First-principles data

According to r²SCAN+U, Ni<sub>2</sub>MgO<sub>4</sub> (#8) has an elastic constant (C44) of 44.9 GPa, an elastic constant (C55) of 62.6 GPa, an elastic constant (C66) of 79.2 GPa, an elastic constant (C15) of -17.5 GPa, an elastic constant (C25) of 30.3 GPa and an elastic constant (C35) of 12.0 GPa.
At the r²SCAN+U level, Cs2V4O9 (P42/m) shows a magnetic moment of 0.00 μB/atom.
According to r²SCAN+rVV10, InRb<sub>2</sub>Br<sub>5</sub> (#107) has a mean Bader basin volume (Rb) of 30.6 Å³, a mean Bader basin volume (In) of 17.0 Å³ and a mean Bader basin volume (Br) of 40.6 Å³.
At the r2SCAN meta-GGA level, Ta2Mn3Al (P63/mmc) shows a sizes of spin moments (with spin-orbit coupling, Ta) of 0.16 μB and a sizes of spin moments (with spin-orbit coupling, Mn) of 2.53 μB.
According to r²SCAN+rVV10, AsS (#19) has a hole mass (along b) of 1.1 m_e, a hole mass (along c) of 2.2 m_e and a hole mass (along a) of 2.8 m_e.
According to r2SCAN meta-GGA, AuYSi (#194) (remark: metallic, and in good metals electrons carry most of the heat) has a bulk over shear modulus of 2.04, a longitudinal sound speed of 4.59 km/s, a transverse sound speed of 2.50 km/s, a mean sound speed of 2.78 km/s, a Debye temperature of 302 K and a minimum lattice thermal conductivity of 0.71 W/(m K).
According to r2SCAN meta-GGA, HfZr2NiAg2Al3 (Amm2) has a colour CIELAB (L*) of 77, a colour CIELAB (a*) of -1, a colour CIELAB (b*) of 4 and a colour CIELAB (C*) of 4.
According to r2SCAN meta-GGA, In<sub>2</sub>CdNa (#63) has a permittivity at 633 nm (ε1) of -10 and a permittivity at 633 nm (ε2) of 27.
At the r²SCAN+rVV10 level, H<sub>14</sub>SiC<sub>4</sub>N<sub>2</sub>F<sub>6</sub> (#2) shows an electron effective mass of 1.60 m_e.
At the r2SCAN meta-GGA level, MoY<sub>2</sub>Ba<sub>3</sub>O<sub>9</sub> (#71) shows an electrons per atom (filled shells, Ba 5p) of 5.9, a band centre from the valence band top (filled shells, Ba 5p) of -11.57 eV, an electrons per atom (filled shells, Y 4d) of 1.3, a band centre from the valence band top (filled shells, Y 4d) of -2.60 eV, an electrons per atom (filled shells, Mo 4d) of 3.3 and a band centre from the valence band top (filled shells, Mo 4d) of -4.81 eV.
According to r2SCAN meta-GGA, NpPtMgO<sub>6</sub> (#163) has a sizes of spin moments (with spin-orbit coupling, Np) of 0.96 μB and a net spin moment (with spin-orbit coupling) of 0.94 μB per formula unit.
According to r²SCAN+rVV10, the 121Sb Mössbauer parameters of AuRhBaSb<sub>2</sub> (#129) has a mean isomer shift against InSb of 0.67 mm/s.
At the r²SCAN+rVV10 level, LiC<sub>5</sub>H<sub>3</sub>O<sub>4</sub>N<sub>2</sub>·H<sub>2</sub>O (#1) shows a shear modulus of 12.6 GPa, a Young's modulus of 32.9 GPa, a Poisson ratio of 0.31, a density of 1.82 g/cm³, a hydrostatic bulk modulus of 19.9 GPa and a universal anisotropy index of 14.
According to r²SCAN+U, PuAg<sub>2</sub>KCl<sub>6</sub> (#148) has a field gradient Vzz (K) of 0.40 ×10²¹ V/m², a field gradient's asymmetry (K) of 0.07, a quadrupole coupling size (K) of 0.579 MHz, a highest NQR line (K) of 0.290 MHz, a field gradient Vzz (Ag) of 1.38 ×10²¹ V/m² and a field gradient's asymmetry (Ag) of 0.20.
At the r2SCAN meta-GGA level, BaAg<sub>3</sub>Na<sub>4</sub>F<sub>12</sub> (#204) shows a theoretical least direct gap of 2.22 eV.
At the r²SCAN shifted to the HSE06 gap level, CsWAsO6 (Ima2) shows a refractive index at long wavelengths of 2.09, an electronic permittivity of 4.36, a refractive index at 589 nm of 2.16, a birefringence at long wavelengths of 0.060, a birefringence at 589 nm of 0.079 and a Abbe number of 22.